{"compound": "(100)-oriented CoNi₃Cu₂ surface", "space_group": "No. 31", "system": "thickness t = 4.9 Å", "method": "HSE", "remark": "doubtful", "workfunction [eV]": 4.25}
{"compound": "(101̄0)-oriented SrLa₂Cu₆ surface", "space_group": "No. 191", "system": "thickness t = 12.8 Å", "method": "AM05", "workfunction [eV]": 2.85}
{"compound": "NbRh", "system": "slab cut parallel to the (001) plane, slab thickness of about 11 Å", "method": "GGA-PBEsol", "workfunction [eV]": 4.40}
{"compound": "(010)-oriented BaAg₅Zn₂ surface", "space_group": "No. 71", "system": "thickness t = 7.6 Å", "method": "HSE", "workfunction [eV]": 3.41}
{"compound": "(110)-oriented LaAuCuGa₂ surface", "space_group": "No. 129", "system": "thickness t = 4.3 Å", "method": "optB88-vdW", "workfunction [eV]": 3.79}
{"compound": "(100)-oriented BaGa₂Si₂ surface", "space_group": "No. 63", "system": "thickness t = 6.4 Å", "method": "LDA", "workfunction [eV]": 3.83}
{"compound": "(110)-oriented L21 CeCu₂In surface", "system": "thickness t = 9.4 Å", "method": "GGA-PBEsol", "workfunction [eV]": 3.24}
{"compound": "(110)-oriented Rh₄Co surface", "space_group": "No. 87", "system": "thickness t = 8.3 Å", "method": "HSE", "remark": "doubtful", "workfunction [eV]": 4.29}
{"compound": "(001)-oriented MgHfSb surface", "space_group": "No. 129", "system": "thickness t = 14.7 Å", "method": "HSE12", "workfunction [eV]": 3.94}
{"compound": "(112̄0)-oriented TaWMo₂P₄ surface", "space_group": "No. 156", "system": "thickness t = 4.8 Å", "method": "GGA-PBEsol", "workfunction [eV]": 4.59}
{"compound": "Hf2AlN MAX phase", "space_group": "P63/mmc", "system": "(11-20) surface, 7.9 Å film", "method": "r²SCAN+SOC", "workfunction [eV]": 3.29}
{"compound": "(001)-oriented CoCu₈ surface", "space_group": "No. 139", "system": "thickness t = 5.3 Å", "method": "r²SCAN", "workfunction [eV]": 4.65}
{"compound": "(112̄0)-oriented Ni₃GeSi surface", "space_group": "No. 187", "system": "thickness t = 11.4 Å", "method": "mBEEF", "workfunction [eV]": 5.02}
{"compound": "(010)-oriented Ti₆MoCo₅ surface", "space_group": "No. 65", "system": "thickness t = 18.8 Å", "method": "HISS", "workfunction [eV]": 4.48}
{"compound": "NiAl4", "space_group": "I4/mmm", "system": "(110) surface, 7.8 Å film", "method": "HSE", "workfunction [eV]": 4.56}
{"compound": "(112̄0)-oriented CaZnGe surface", "space_group": "No. 194", "system": "thickness t = 6.4 Å", "method": "GGA-PBEsol", "workfunction [eV]": 4.13}
{"compound": "(001)-oriented Sc₄AsSe₄ surface", "space_group": "No. 87", "system": "thickness t = 10.8 Å", "method": "r²SCAN", "workfunction [eV]": 3.80}
{"compound": "(101)-oriented Ba₅Sr₄Mg surface", "space_group": "No. 123", "system": "thickness t = 17.2 Å", "method": "r²SCAN+SOC", "workfunction [eV]": 2.40}
{"compound": "VNbCSn", "space_group": "P-6m2", "system": "(11-20) surface, 4.7 Å film", "method": "HSE12", "workfunction [eV]": 3.88}
{"compound": "PdAu8", "system": "(110) film, about 12 Å thick ({100} on the underlying cubic axes)", "method": "HSE", "workfunction [eV]": 5.05}
{"compound": "HfZrTi2Se8", "space_group": "C2/m", "system": "sheet, 2 layers", "method": "rev-vdW-DF2", "workfunction [eV]": 5.57}
{"compound": "HgSnBi2", "space_group": "R-3m", "system": "(11-20) surface, 8.8 Å film", "method": "HSE", "workfunction [eV]": 4.28}
{"compound": "(001)-oriented PdIn surface", "space_group": "No. 198", "system": "thickness t = 5.2 Å", "method": "LDA", "workfunction [eV]": 4.54}
{"compound": "(010)-oriented ScHfAu₄ surface", "space_group": "No. 12", "system": "thickness t = 8.8 Å", "method": "GGA-PBEsol", "workfunction [eV]": 4.16}
{"compound": "(110)-oriented Sr₄Mg₅La surface", "space_group": "No. 123", "system": "thickness t = 8.6 Å", "method": "HSE", "workfunction [eV]": 2.80}
{"compound": "(111)-oriented WAl surface", "space_group": "No. 227", "system": "thickness t = 10.8 Å", "method": "GGA-PBEsol", "workfunction [eV]": 4.61}
{"compound": "(001)-oriented MgIr₂O₆ surface", "space_group": "No. 136", "system": "thickness t = 4.6 Å", "method": "r²SCAN", "workfunction [eV]": 5.21}
{"compound": "La₂PdGa₁₀", "system": "slab cut parallel to the (101) plane, around 13 Å in thickness, indices relative to the ordered structure's axes, outermost Ga exchanged for Ge", "method": "GGA-PBEsol", "workfunction [eV]": 4.15}
{"compound": "MnCoGe", "space_group": "P63/mmc", "system": "(10-10) surface, 3.5 Å film", "method": "LDA", "workfunction [eV]": 4.99}
{"compound": "(112̄0)-oriented Co₅Pd₃ surface", "space_group": "No. 156", "system": "thickness t = 6.5 Å", "method": "HISS", "remark": "doubtful: the run may have ended in a false, metastable or unconverged electronic or spin state", "workfunction [eV]": 4.28}
{"compound": "(100)-oriented CrB-type ScSi surface", "system": "thickness t = 9.9 Å", "method": "vdW-DF3-opt2", "workfunction [eV]": 4.14}
{"compound": "Nb₄W₃Mo₄", "system": "slab cut parallel to the (110) plane, around 9 Å in thickness, indices relative to the ordered structure's axes, outermost W exchanged for Co", "method": "HSE", "remark": "doubtful", "workfunction [eV]": 4.03}